Computed values

Task: estimate the EAM (force field) result for the Ti-Au compound TiAu4 (No. 87) ((110)-plane biaxial strain: +0.8%).
Answer: cell volume per atom 17.5 Å³ per atom

Q: What does PBEsol give for CsHO (No. 36) (remark: doubtful: it relaxed to a cell whose proportions differ from the given one's by over 8%)?
A: The calculated energy band gap is 3.93 eV.